Crystal & Symmetry & System & Functional & Remark & Maximum zone-center phonon frequency (no LO-TO splitting) [1/cm] \\
\hline
InPS$_{4}$ & I-4 & uniaxially strained by +3% along [100], zero transverse strain & GGA-PBE & without LO-TO splitting & 525 \\